Calculated properties

- NO on the pristine bixbyite Y2O3 (111) surface, associative (non-dissociative) adsorption at 0.52 nm⁻²: r2SCAN+rVV10 closest bonding distance of adsorbate N to surface Y 2.52 Å, largest Δd(N-O) on adsorption 0.012 Å